Pd₃Zn₂ (space group Cmmm, No. 65) by r2SCAN => net magnetic moment μ 0.00 Bohr magnetons per atom
Cs2HgSiTe4 (space group C2/c) by r2SCAN+rVV10 => net magnetic moment μ 0.00 Bohr magnetons per atom
La2NiTe6 (space group Amm2) by r2SCAN => net magnetic moment μ 0.00 Bohr magnetons per atom
TiCo4In11 (space group P2/m) by r2SCAN (remark: the magnetic order is undecided) => net magnetic moment μ 0.00 Bohr magnetons per atom
Na₃SbSeS₃ (space group R3c, No. 161) by r2SCAN+rVV10 => net magnetic moment μ 0.00 Bohr magnetons per atom
W2Se3S (space group R3m) by r2SCAN+rVV10 => net magnetic moment μ 0.00 Bohr magnetons per atom
Ni₁₄BeGe₅ (space group P4/nmm, No. 129) by r2SCAN => net magnetic moment μ 0.00 Bohr magnetons per atom
Ag3HgPO4 (space group P2) by HSEsol => net magnetic moment μ 0.00 Bohr magnetons per atom
LiCu₂VO₄ (space group Pmn2₁, No. 31) by HSE06 => net magnetic moment μ 0.00 Bohr magnetons per atom
CrVO₂(OH)₂ (space group P2₁/c, No. 14) by r2SCAN+rVV10 => net magnetic moment μ 0.12 Bohr magnetons per atom
LiAg2Sb (space group Pmmn) by r2SCAN => net magnetic moment μ 0.00 Bohr magnetons per atom
Ti₂AlC (space group R3̄m, No. 166) by r2SCAN => net magnetic moment μ 0.00 Bohr magnetons per atom